DFT results

- gas-phase reaction SiMe(NMe2)3 + HF → SiMeF(NMe2)2 + HNMe2: PBE0-D3(BJ) (remark: not checked against measurements; the barrier from the reactants' complex may be much higher) single-step enthalpy barrier at 298 K from separated reactants 19.0 kJ/mol, entropic term ΔS‡ of the one-step barrier at 298 K and 1 bar, measured from separated reactants -163 J/(mol K)
- gas-phase reaction SiMe3(NC4H8) + HF → SiMe3F + pyrrolidine, NC4H8: pyrrolidino: ωB97M-V//PBE0-D3(BJ) (remark: not checked against measurements; the barrier from the reactants' complex may be much higher) single-step enthalpy barrier at 298 K from separated reactants 5.9 kJ/mol, single-step Gibbs energy of the transition state relative to separated reactants at 298 K and 1 bar 52 kJ/mol, single-step Gibbs energy of the transition state relative to separated reactants at 500 K and 1 bar 84 kJ/mol, single-step Gibbs energy of the transition state relative to separated reactants at 700 K and 1 bar 117 kJ/mol